- KAgBr2 (P4/mmm, #123): DFT-LDA (remark: doubtful: it includes the strain energy of another functional's geometry) mixing energy relative to AgBr and KBr in the Fm-3m structure 103.0 meV atom⁻¹